First-principles data

According to optB88-vdW//rev-vdW-DF2, atomic F on F-precovered Ru(0001) (11.8 F/nm²) (periodic surface cell of 1.02 square nanometres) (remark: the same calculation in rev-vdW-DF2 missed its lab check on clean surfaces) has an adsorption energy (negative values indicate binding) of -3.30 eV and a change in adsorption energy relative to the clean surface (positive = weaker binding) of 0.95 eV. At the RPBE-D3//r2SCAN+rVV10 level, Pt(MeCp)Me3 adsorbed on bare monoclinic HfO2(001) (coverage 0.95 per nm², intact) (remark: not checked against measurements; partly dissociated, with a bond stretched by over 18%; the surface is metastable, as it has a lower form; a bond of the surface opens) shows an E<sub>ads</sub> (negative for stable adsorption) of -1.83 eV. According to rev-vdW-DF2, SiH<sub>2</sub>I<sub>2</sub> on Ni/Si-terminated NiSi(111) with 7.8 preadsorbed Ni atoms/nm² (periodic surface cell of 1.16 square nanometres) (remark: this method missed its lab check on clean surfaces; the surface itself rearranges; an adsorbate has partly split; an adsorbed state may be short-lived; it may split as it lands) has an adsorption energy (negative values indicate binding) of -3.72 eV. At the r2SCAN+rVV10//rev-vdW-DF2 level, CH<sub>3</sub>* on Al/Sc-terminated Al<sub>3</sub>Sc(111) precovered with 5.2 I*/nm² (periodic surface cell of 1.16 square nanometres) (remark: the same calculation in rev-vdW-DF2 missed its lab check on clean surfaces) shows an adsorption energy (negative values indicate binding) of -1.77 eV and a change in adsorption energy relative to the clean surface (positive = weaker binding) of 0.30 eV. According to rev-vdW-DF2, SiH<sub>3</sub>N(CH<sub>3</sub>)<sub>2</sub> adsorbed on the Co/Si-terminated (100) surface of CoSi precovered with 0.6 iPr-dad per nm² (1.56 nm² cell, iPr-dad: 1,4-diisopropyl-1,4-diazabutadiene) (remark: this method missed its lab check on clean surfaces; it may split as it lands) has an adsorption energy (negative values indicate binding) of -2.01 eV. At the optB88-vdW//rev-vdW-DF2 level, Ru(CO)<sub>5</sub> adsorbed on the Al-terminated RuAl(100) surface pre-covered by 22.3 Ru nm⁻² (periodic surface cell of 1.61 square nanometres) (remark: the same calculation in rev-vdW-DF2 missed its lab check on clean surfaces; the program warned about an electronic state; an adsorbed state may be short-lived; it may split as it lands; the search may have missed a lower arrangement of the layer) shows an adsorption energy (negative values indicate binding) of -5.77 eV and a change in adsorption energy relative to the clean surface (positive = weaker binding) of -3.62 eV. At the optB88-vdW//rev-vdW-DF2 level, the SiH<sub>3</sub>CH<sub>3</sub> adsorbate on a tetragonal MoSi<sub>2</sub>(112) slab with Si termination and a pre-existing F adlayer of 16.9 atoms nm⁻² (periodic surface cell of 1.24 square nanometres) (remark: the same calculation in rev-vdW-DF2 missed its lab check on clean surfaces; the surface itself rearranges; the layer has a lower arrangement that the search missed; may include a further rebuilding of the surface) shows an adsorption energy (negative values indicate binding) of -0.34 eV and a change in adsorption energy relative to the clean surface (positive = weaker binding) of 0.04 eV. At the rev-vdW-DF2 level, AlH3(N(CH3)3) adsorbed on Al-terminated θ-CuAl2(001) precovered with 6.2 I per nm² (periodic surface cell of 1.46 square nanometres) (remark: this method missed its lab check on clean surfaces; the layer rearranges into a higher form than its reference, and a lower one may exist) shows an adsorption energy (negative values indicate binding) of -0.99 eV and a change in adsorption energy relative to the clean surface (positive = weaker binding) of 0.76 eV. According to rev-vdW-DF2, O<sub>3</sub>/IrO<sub>2</sub>(110), clean surface (molecular adsorption, coverage 0.83 nm⁻²) (remark: the same calculation in r2SCAN+rVV10 missed its lab check; the thin slab distorts) has an E<sub>ads</sub> (negative for stable adsorption) of -3.58 eV. At the RPBE-D3//r2SCAN+rVV10 level, Zr(NEtMe)4 adsorbed on GaN(0001), with NH2 on three in four of the top Ga atoms and NH3 on the rest (molecular adsorption, coverage 0.95 nm⁻²) (remark: not checked against measurements; the slab has an unscreened polarization field) shows an E<sub>ads</sub> (negative for stable adsorption) of -0.91 eV. At the r2SCAN+rVV10 level, XeF<sub>2</sub>/MgO(100), clean surface (molecular adsorption, coverage 0.71 nm⁻²) (remark: not checked against measurements; at best metastable, as a reacted form is lower in r2SCAN+rVV10) shows an E<sub>ads</sub> (negative for stable adsorption) of -0.57 eV. According to RPBE//rev-vdW-DF2, adsorbed SiH<sub>3</sub>N(CH<sub>3</sub>)<sub>2</sub> on the silicon-terminated (111) surface of CoSi<sub>2</sub> already bearing 3.6 CO per square nanometer (periodic surface cell of 1.12 square nanometres) (remark: the same calculation in rev-vdW-DF2 missed its lab check on clean surfaces) has an adsorption energy (negative values indicate binding) of 0.30 eV and a change in adsorption energy relative to the clean surface (positive = weaker binding) of 0.23 eV.